With MS-PBEl, we obtain for the (110) surface of Y2SiS (I41/amd) (9.9 Å film) a work function of 3.5 eV. With r2SCAN+rVV10, we obtain for the (001) cubic SrPdSi surface (P2_13, cubic) (slab thickness = 6.5 Å) a work function of 3.4 eV. With DFT-r2SCAN, we obtain for the point defect Ta_W (next to 6 Se) in a sheet of ordered W0.4Mo0.6S0.4Se1.6 (doped with 16.7% tantalum) a work function of 5.6 eV. Calculations on the (110) tetragonal ordered Zr0.8Ti0.2In surface (P4/mmm, tetragonal) (slab thickness = 6.5 Å) with DFT-r2SCAN yield a work function of 3.9 eV. Calculations on the (0001) surface of TaZn3 (P63/mmc) (11.1 Å film) with DFT-r2SCAN yield a work function of 4.3 eV. Calculations on the (10-11) rhombohedral Nb2V3Mo2 surface (R-3m, rhombohedral) (slab thickness = 3.7 Å) with DFT-r2SCAN yield a work function of 3.7 eV. With r2SCAN+SOC, we obtain for the (010) surface of Sc2Pt2Ga3Al (Cm) (4.2 Å film) a work function of 4.4 eV. With WC, we obtain for the (101) tetragonal FeBi2 surface (I4/mcm, tetragonal) (slab thickness = 10.9 Å) a work function of 3.9 eV. Calculations on the (100) monoclinic TiAl6 surface (C2/m, monoclinic) (slab thickness = 9.5 Å) with TM yield a work function of 3.9 eV. With DFT-HSE06, we obtain for the (110) cubic MgAgSn surface (F-43m, cubic) (slab thickness = 18.2 Å) a work function of 4.3 eV. Calculations on the (100) orthorhombic Cu2NiO3 surface (Pmmn, orthorhombic) (slab thickness = 7.9 Å) with DFT-PBEsol (remark: not the ground state; doubtful) yield a work function of 5.0 eV. With DFT-PBEsol, we obtain for a (11-20) film of TaNi2P2 (about 15 Å thick (on the ordered crystal's own axes), with Co for the outermost Ni) a work function of 4.8 eV. Calculations on a slab model of the (100) surface of BaFeSi3 (around 8 Å in thickness, indices relative to the ordered structure's axes, outermost Fe exchanged for Cu) with DFT (LDA) yield a work function of 3.5 eV. With AM05, we obtain for the (101) tetragonal Lu2Cu2In surface (P4/mbm, tetragonal) (slab thickness = 9.8 Å) a work function of 2.9 eV. Calculations on the (001) orthorhombic cobalt phosphoselenide surface (Pbca, orthorhombic) (slab thickness = 5.5 Å) with DFT-r2SCAN yield a work function of 4.9 eV. Calculations on the (100) monoclinic NbW3Mo6 surface (P2_1/m, monoclinic) (slab thickness = 14.9 Å) with DFT-r2SCAN yield a work function of 3.5 eV. With DFT-HSE06, we obtain for the (110) orthorhombic Sc2HfPd3Ge3 surface (Amm2, orthorhombic) (slab thickness = 7.3 Å) a work function of 4.3 eV. Calculations on the (001) NaCl-type indium arsenide surface (slab thickness = 11.3 Å) with vdW-DF-cx yield a work function of 4.6 eV. When InAs (F-43m) is measured, the work function is 4.55 eV (300 K, photoelectric emission). Calculations on the (100) triclinic Au6Cu3Ga2 surface (P-1, triclinic) (slab thickness = 13.7 Å) with TM (remark: doubtful: the cells may differ in a second way, such as a distortion that only some of them made, so their differences needn't come from the stated change) yield a work function of 4.7 eV. Calculations on the (100) orthorhombic Mn2Co3Al surface (Cmmm, orthorhombic) (slab thickness = 7.9 Å) with HISS yield a work function of 4.3 eV. With DFT-r2SCAN, we obtain for the (010) monoclinic Zr2CoGa surface (P2_1/m, monoclinic) (slab thickness = 5.6 Å) a work function of 3.9 eV. Calculations on the (100) surface of LaScP (I4/mmm) (8.3 Å film) with rev-vdW-DF2 yield a work function of 3.1 eV. With DFT-HSE06, we obtain for the (100) surface of YFeIrSi2 (I-4m2) (8.0 Å film) (remark: doubtful) a work function of 4.2 eV. Calculations on the (110) tetragonal ZrTi2V2N5 surface (I4/mmm, tetragonal) (slab thickness = 6.4 Å) with DFT-HSE06 (remark: doubtful) yield a work function of 2.6 eV.